DFT results

Calculations on NbNa3S2Se2 [Fmm2] with r2SCAN+rVV10 yield a formation energy of -1.25 eV atom⁻¹.
Calculations on Zn3Be2Se3TeS [Cm] with HSE06 hybrid DFT yield a mean distance between the beryllium site and the 4 closest atoms of 2.286 angstrom.
Calculations on Nb4C3 [I4/mmm] with DFT (PBEsol) yield an electronic density of states near the Fermi level (within about 0.2 eV) of 0.411 states/eV per atom.
Calculations on ordered Ge0.8Sn0.2S0.2Se0.8 [R3m] (+1.5% [1-100] uniaxial strain) with PET-MAD-S 1.6 (machine-learned potential) yield a lowest zone-center optical phonon frequency (negative if imaginary) of 36.84 cm^-1.
With HSE06 hybrid DFT, we obtain for GaZnIr2 [P4/mmm] (remark: doubtful) an average electron speed at the Fermi level of 11.64 10⁵ m/s.
With r2SCAN meta-GGA, we obtain for Sr4S3O [C2/m] a mass per unit volume of 3.865 g/cm^3, an average nearest-neighbor distance ⟨dNN⟩ of 2.834 angstrom, a cell length a of 15.79 angstrom, a unit-cell parameter b of 3.999 angstrom, a unit-cell edge length c of 6.998 angstrom and an angle β between the conventional lattice vectors a and c of 115.9 °.
With DFT (PBEsol), we obtain for CsKLi2Te2 [P4mm] a low-frequency dielectric constant of 9.0.
Calculations on AgSrTeCl [P4/nmm] with DFT (PBEsol) (remark: doubtful: two programs disagree under PBEsol) yield a polycrystalline shear wave velocity of 1.373 km s⁻¹ and a θD from the mean sound velocity of 156.8 K.